Computed values

Calculations on bis(2,4-dimethylpentadienyl)ruthenium adsorbed on amorphous SiO2 with 4.1 OH per nm² (1.45 nm² cell) with r²SCAN+rVV10 (remark: one patch of a glass that a learned potential made; the slab has a lower form) yield a shortest distance from the molecule's Ru to the surface's H of 2.83 Å and a net Bader charge of the adsorbed molecule of 0.08 e.